First-principles data

r²SCAN predicts that the point defect Al_Sb in Ga3Nb3Ti7Sb3 (#189) (on 1 of 6 sublattice sites) has a unit-cell parameter a of 7.823 Å, a unit cell dimension c of 5.284 Å, a ⟨d⟩ from the doped site to its 11 NNs of 2.753 Å and a relative change in volume per atom of -0.969 %.